DFT results

KVO(SO4)2 [P2_12_12_1] by HSE06 => calculated band gap 3.22 eV
BaNb2Xe5F22 [Fmmm] by r2SCAN => quadrupole coupling size (Nb) 25.3 MHz, highest NQR line (Nb) 4.22 MHz